Computed values

amorphous In-Ga-Zn oxide (In:Ga:Zn = 1:1:2), O atom (bonded to 3 In and 1 Zn at 2.06 to 2.19 Å), defect-free, quenched sample 3 / DFT-r2SCAN (remark: such values missed their lab check; a learned potential made the glass) / oxygen-17 quadrupolar coupling C_Q: 1.34 MHz / asymmetry parameter η of the electric field gradient tensor: 0.34
amorphous phase of InGaZnO$_4$ (3 K/ps quench), O atom (bonded to 1 In, 1 Ga and 1 Zn; 3.23 Å from the defect) at interstitial H (charge -1; as H on metal; nearest metals Ga at 1.7 Å, Zn at 1.9 Å, Ga at 2.4 Å, Ga at 2.6 Å and Ga at 3.2 Å) / HSE06 on r²SCAN geometries (remark: such values missed their lab check; a learned potential made the glass; usually not the lowest form at this charge) / oxygen-17 quadrupolar coupling C_Q: 5.83 MHz
amorphous In-Ga-Zn oxide (In:Ga:Zn = 1:2:1), O atom (bonded to 1 In and 3 Ga; to 2 In and 2 Ga without the defect; 2.14 Å from the defect) at an O vacancy (charge +2; the missing O was bonded to 1 In and 2 Ga; nearest metals In at 1.8 Å, Ga at 1.9 Å, Ga at 2.2 Å, Ga at 3.5 Å and Zn at 3.7 Å) / DFT-r2SCAN (remark: such values missed their lab check; a learned potential made the glass; includes a lasting rearrangement of the glass) / oxygen-17 quadrupolar coupling C_Q: 3.08 MHz / asymmetry parameter η of the electric field gradient tensor: 0.66
non-crystalline Ga$_2$O$_3$, O atom (bonded to 4 Ga; to 3 Ga without the defect; 3.51 Å from the defect) at interstitial H (charge -1; as H on metal; nearest metals Ga at 1.6 Å, Ga at 2.3 Å, Ga at 2.6 Å, Ga at 2.7 Å and Ga at 3.1 Å) / LAK on r²SCAN geometries (remark: such values missed their lab check; a learned potential made the glass; usually not the lowest form at this charge; includes a lasting rearrangement of the glass; the sign means little, as η is near 1) / oxygen-17 quadrupolar coupling C_Q: -3.00 MHz
non-crystalline In-Ga oxide of metal composition In:Ga = 1:2, O atom (bonded to 2 In and 2 Ga; 3.16 Å from the defect) at interstitial H (charge -1; as H on metal; nearest metals In at 1.8 Å, Ga at 2.1 Å, Ga at 3.1 Å, Ga at 3.4 Å and Ga at 3.7 Å) / LAK on r²SCAN geometries (remark: such values missed their lab check; a learned potential made the glass; usually not the lowest form at this charge) / oxygen-17 quadrupolar coupling C_Q: 2.54 MHz
amorphous In-Ga-Zn oxide (In:Ga:Zn = 2:3:1), O atom (bonded to 1 In and 2 Ga; 3.41 Å from the defect) at interstitial H (charge -1; as a hydroxyl; nearest metals Ga at 2.5 Å, Ga at 2.7 Å, In at 2.8 Å, In at 3.0 Å and Ga at 3.2 Å) / HSE06 on r²SCAN geometries (remark: such values missed their lab check; a learned potential made the glass; it may ionize in a larger cell; metals trap two of the electrons, and in HSE06 such forms are almost never as stable as charge +1) / oxygen-17 quadrupolar coupling C_Q: 4.65 MHz
a-InGaZnO (In:Ga:Zn = 4:1:1), O atom (of a hydroxyl; neighbours Zn at 2.05 Å (which has 4 O), In at 2.16 Å (6 O), In at 2.16 Å (6 O); H at 1.015 Å; 1.01 Å from the defect) at interstitial H (charge +1; as a hydroxyl; nearest metals Zn at 2.2 Å, Zn at 2.3 Å, In at 2.7 Å, In at 2.7 Å and In at 2.8 Å) / DFT-r2SCAN (remark: such values missed their lab check; a learned potential made the glass; includes a lasting rearrangement of the glass) / oxygen-17 quadrupolar coupling C_Q: -3.78 MHz / asymmetry parameter η of the electric field gradient tensor: 0.27
a-InGaZnO (In:Ga:Zn = 2:1:1), O atom (bonded to 2 Ga and 1 Zn; 2.99 Å from the defect) at interstitial H (charge -1; as H on metal; nearest metals Zn at 1.7 Å, Zn at 1.7 Å, In at 2.5 Å, Ga at 3.0 Å and Zn at 3.2 Å) / HSE06 on r²SCAN geometries (remark: such values missed their lab check; a learned potential made the glass; usually not the lowest form at this charge) / oxygen-17 quadrupolar coupling C_Q: 5.20 MHz